First-principles data

AsBaLuO6Sr [#216] by AM05 (remark: doubtful: the cell and its end members may not have kept one structure) → energy of mixing from Ba2LuAsO6 and Sr2LuAsO6 in the Fm-3m structure 4.928 meV/atom